Calculated properties

r²SCAN gives Ti3W3Ir2 in Pmm2 (+2.4% biaxial strain in the (001) plane) a density of states within about 0.2 eV of the Fermi level of 0.614 states/eV per atom, an energy relative to the unstrained cell of 28.06 meV/atom and a mean in-plane stress, positive in tension of 11.81 GPa.